First-principles data

monoclinic Au₅In₂ [C2/c, no. 15], (001)-oriented surface, 15.0 Å film | r2SCAN | work function Φ: 4.44 eV
orthorhombic GeS₂ [Fdd2, no. 43], substitutional Mn impurity at the Ge site (site 1 of 2), 1 in 12 | r2SCAN | total spin moment ms of the cell: 3 μ_B | largest atomic spin magnetic moment: 2.922 μ_B